Computed values

Within DFT (r2SCAN), AlPOSe3 [P1] is found to have a cell volume per atom of 24.3 Å^3/atom.
NaCd₂InSeS₃ [Cm] was studied in DFT (r2SCAN), where its cell volume per atom equals 26.8 Å^3/atom.
Within hybrid DFT (HSE06), V₂NP [P6₃/mmc] is found to have a cell volume per atom of 10.7 Å^3/atom.
Within DFT (r2SCAN), TaNb2W3 [Amm2] is found to have a cell volume per atom of 16.8 Å^3/atom.
Ba4Se2BrCl3 [Cm] was studied in r2SCAN+SOC, where its cell volume per atom equals 35.2 Å^3/atom.
Within SevenNet-0 (machine-learned potential), RbYSeTe [R3m] is found to have a cell volume per atom of 34.5 Å^3/atom.
Within DFT (PBEsol), ScTaO₄ [I4̄m2] (uniaxially strained by -2.25% along [001]) is found to have a cell volume per atom of 13.0 Å^3/atom.
Within MACE-MPA-0 (machine-learned potential), K₃TaSeTe₃ [R3m] is found to have a cell volume per atom of 39.7 Å^3/atom.